Calculated properties

H-covered GaP(001)-2×2, neutral B atom on Ga's site, one H on each dimer, 1.18 nm² cell by r2SCAN+rVV10 (remark: this method missed its lab check) → segregation energy from the tenth atomic layer to the second atomic layer (negative if favourable) -0.12 eV, segregation energy from the tenth atomic layer to the fourth atomic layer (negative if favourable) -0.47 eV, segregation energy from the tenth atomic layer to the sixth atomic layer (negative if favourable) -0.01 eV, segregation energy from the tenth atomic layer to the eighth atomic layer (negative if favourable) -0.12 eV